Calculated properties

Task: estimate the hybrid DFT (HSE06) result for Ni5Zn (space group No. 65) (+3% uniaxial strain along [100], other dimensions held).
Answer: computed band gap 0.00 eV

Q: What does hybrid DFT (HSE06) give for Mo2Sn3SSe9 (space group No. 156)?
A: The computed band gap is 0.00 eV.

Q: What does hybrid DFT (HSE06) give for ZnAuAgSiS4 (space group No. 82)?
A: The computed band gap is 1.95 eV.

Task: estimate the mTASK result for InAg2AsSe4 (space group No. 82).
Answer: computed band gap 1.29 eV

Task: estimate the hybrid DFT (HSE06) result for TiZrN2 (space group No. 5) (-3% biaxial strain in the (010) plane).
Answer: computed band gap 0.00 eV

Task: estimate the DFT (r2SCAN) result for KInAs (space group C2/m) (on the lattice of RbInAs).
Answer: computed band gap 0.50 eV

Q: What does optB88-vdW give for Zr2TiS6 (space group P-31m) (P-31m order with 33% unlike pairs)?
A: The computed band gap is 0.47 eV.

Task: estimate the hybrid DFT (HSE06) result for In4B2N5As (space group P3m1).
Answer: computed band gap 0.00 eV